First-principles data

At the r²SCAN+rVV10 level, the rhombohedral KYO₂ (0001) surface [R3̄m] shows a semilocal ionisation energy of 1.64 eV and a semilocal electron affinity of -2.87 eV.
According to r²SCAN+rVV10, tetragonal Cs₂UO₄ [I4/mmm] has a bulk modulus of 56 GPa.
According to r²SCAN+U, orthorhombic Ni₃O₂(BO₃) [Pbam] has a volume of 9.1 Å³/atom.
According to DFT-LDA, orthorhombic Rb₂Te₃ [Immm] has a magnetic moment of 0.00 μB/atom.
According to r2SCAN meta-GGA, tetragonal Cu₄Si₅O₁₂ [P4̄2₁c] has a density of 2.93 g/cm³, an energy above competing phases of 103 meV/atom and a cohesive energy of 5.68 eV/atom.
According to r2SCAN meta-GGA, MgCdZnAs2 [P3m1] has a magnetic moment of 0.00 μB/atom.
At the r2SCAN meta-GGA level, trigonal Mg₂Nb₂C [P3̄m1] shows a formation energy of -0.29 eV/atom.
According to r²SCAN+rVV10, the orthorhombic KY₂CuSe₄ (001) surface [Cmcm] has a surface energy of 0.60 J/m2.
At the HSE06 hybrid DFT level, orthorhombic Ba₃Hf₂TaNbO₁₂ [Cmme] shows a magnetic moment of 0.00 μB/atom.
At the r²SCAN+rVV10 level, Pb2PdSn3O12 [Cmmm] shows a bulk modulus of 191 GPa.
According to r2SCAN meta-GGA, the tetragonal CaMgCd₂Te₄ (103) surface [I4̄] has a surface energy of 0.36 J/m2.
According to r²SCAN+rVV10, the monoclinic NbMoTe₃I (100) surface [C2/m] has a work function of 4.85 eV.
According to r2SCAN meta-GGA, AgOsO3 [F-43m] has a largest atomic moment of 1.00 μB, a magnetisation of 0.00 T, a size of the spin polarisation at Fermi level of 0.00 % and a lead of parallel spins over the best other order of -114.1 meV per magnetic atom.
According to HSE06 hybrid DFT, tetragonal Ba₂Ce(O₂)₄ [I4̄2m] has a theoretical band gap of 3.90 eV.
At the derived from HSE06, and from the study of a defect (r²SCAN, against HSE06's band edges, with one trapped carrier's self-interaction removed) level, Ca on La's site in La3VO7 [P63] shows a distance of the dopant's acceptor level from the nearer band edge of 1.08 eV.
At the HSE06 hybrid DFT level, triclinic GdSn₂TaV₈O₂₈ [P1̄] shows a theoretical least direct gap of 4.02 eV.
According to r²SCAN+rVV10, triclinic Al₂Ge₅O₁₃ [P1̄] has a shear modulus of 145 GPa and a Young's modulus of 362 GPa.
At the r2SCAN meta-GGA level, hexagonal LaRuInH₂ [P6₃/mmc] shows a shear modulus of 14 GPa and a Young's modulus of 39 GPa.
According to r²SCAN+rVV10, ZnHfN2 [P3m1] has a shear modulus of 93 GPa and a Young's modulus of 244 GPa.
At the r²SCAN+rVV10 level, RhCuZn2Sb2 [I-42d] shows a density of 8.17 g/cm³, an energy above competing phases of 106 meV/atom, a cohesive energy of 3.35 eV/atom and a states at Fermi level of 0.38 per eV per atom.
At the r2SCAN meta-GGA level, the (10-12) surface of MgPt2Si [P63/mmc] shows a surface energy of 1.36 J/m2.
At the r2SCAN meta-GGA level, monoclinic Mg₇Be₁₆N₁₅ [C2/m] shows a formation energy of -1.14 eV/atom.
At the r²SCAN+rVV10 level, monoclinic Li₆Rh₄Pt₈Ge₃Si₃ [C2/m] shows a volume of 12.9 Å³/atom.
According to r2SCAN meta-GGA, the (221) surface of LaAgPb2 [P4/mmm] has a surface energy of 0.69 J/m2.